DFT results

We ran HSE on the complex formed by a Si-on-La substitution and a vacant O site in hexagonal La2O3 (charge 0, spin 1/2, on the O site with 4 La at a mean 2.39 Å, about Cs symmetry, nucleus: La with 7 O at 2.33 to 2.77 Å, 3.85 Å from the atom with the most spin, mean of 2 alike) (remark: hardly checked against measurements for such a metal; this charge is never the stable one; the orbital term is left out, and may be large; the isotropic part lacks core polarization) and found that its isotropic part of the ¹³⁹La hyperfine tensor is 16.6 MHz and its anisotropic HF constant b of ¹³⁹La (defined by A∥ = a + 2b) is -0.37 MHz.